Calculated properties

formula & case & method & remark & result \\
\hline
polar orthorhombic ZrO$_2$ (space group 29) with cation-site Ni at 3.12% and compensating O vacancies on 1.56% of the O sublattice & no applied stress, random alloy modelled by one Zr$_{31}$NiO$_{63}$ SQS, single-domain, axis convention: 1 the longest axis, 3 parallel to P on the fluorite-referenced branch & DFT-LDA & not checked against measurements & piezoelectric modulus d$_{33}$ -3.1 pm/V; piezoelectric modulus d$_{31}$ -0.4 pm/V; piezoelectric modulus d$_{32}$ -2.9 pm/V; piezoelectric modulus d$_{15}$ -1.6 pm/V; piezoelectric modulus d$_{24}$ 9.4 pm/V; d33,f (clamped film, along c) -4.26 pm/V \\
(Zn, Zr)-codoped w-Al$_{0.75}$Sc$_{0.25}$N with Zn on 4.17% and Zr on 4.17% of cation sites & fully relaxed, single Al$_{32}$Sc$_{12}$Zr$_2$Zn$_2$N$_{48}$ SQS, single domain & DFT (PBEsol) & the same calculation in r2SCAN+rVV10 missed its lab check & piezoelectric modulus d$_{33}$ 23.1 pm/V; piezoelectric modulus d$_{31}$ -8.5 pm/V; piezoelectric modulus d$_{15}$ -3.3 pm/V; d33,f (clamped film, along c) 12.32 pm/V \\